[GGA-PBEsol] GeTiO₄ [P312, No. 149], under biaxial strain of +1% in the (0001) plane, other dimensions fixed: conduction-band effective mass = 1.91 m_e
[r²SCAN] SrGeO2, sheet: conduction-band effective mass = 1.37 m_e
[r²SCAN] HfGeO4 [P-4m2], at 3 GPa: conduction-band effective mass = 0.29 m_e
[GGA-PBEsol] Mg₃ZnSn₂O₈ [R3̄m, No. 166], [0001] axis strained uniaxially by -0.8%: conduction-band effective mass = 0.24 m_e
[DFT-LDA] SnGeSi₂O₈ [P2/m, No. 10]: conduction-band effective mass = 0.32 m_e
[PW91] m-HfO₂, +2% biaxial strain parallel to (001): conduction-band effective mass = 1.49 m_e
[vdW-DF] löllingite (FeAs₂) (remark: doubtful: the gap is so narrow that the bands may be inverted): conduction-band effective mass = 1.86 m_e
[DFT-LDA] Y₃Sc₂In₃N₈ [Cm, No. 8]: conduction-band effective mass = 0.36 m_e
[AM05] M'-type LuTaO₄: conduction-band effective mass = 1.92 m_e
[r2SCAN+D3(BJ)] BAl3P2As2 [P3m1]: conduction-band effective mass = 0.17 m_e
[DFT-LDA] Ca₂SrSnF₈ [P4mm, No. 99]: conduction-band effective mass = 1.28 m_e
[rSCAN] Sc2AlGaO6 [Cm], +2.4% biaxial strain in the (010) plane: conduction-band effective mass = 0.58 m_e
[GGA-PBEsol] CaHfS₃ [P3m1, No. 156]: conduction-band effective mass = 0.84 m_e
[vdW-DF-cx] Ga₃P₂N [Cmc2₁, No. 36], [001] axis strained uniaxially by +1.6%: conduction-band effective mass = 0.11 m_e
[SCAN] ZrTiO₄ [P2₁/m, No. 11]: conduction-band effective mass = 1.34 m_e
[GGA-PBEsol] Mg5ZnO6 [Cmmm], at 2.5 GPa: conduction-band effective mass = 0.33 m_e